Within r²SCAN, the Ta-O pair (Ta on Ru's site and interstitial O) in Ru (space group P63/mmc) (96-site supercell, 3.13 Å apart, sharing 2 host neighbours, O beside 4 Ru) is found to have a change in relaxation volume upon pair formation of -0.1 Å³, a maximum host-atom displacement of 0.38 Å, a QTAIM atomic charge q(Ta) of 1.34 e, a closest Ta-Ru contact of 2.64 Å, a displacement of Ta from the ideal lattice site of 0.03 Å and a QTAIM atomic charge q(O) of -0.96 e.